Computed values

formula & space group & system & theory & distance from Cr to P (the 4 nearest P) [Å] & stretching force constant between Cr and P (the 4 nearest P) [eV/Å²] \\
\hline
zinc-blende AlP & F$\bar{4}$3m & substitutional chromium on the aluminum site ($\mathrm{Cr_{Al}}$), q = +1, spin state 2S = 2 & DFT-HSE06 & 2.34 & 6.8 \\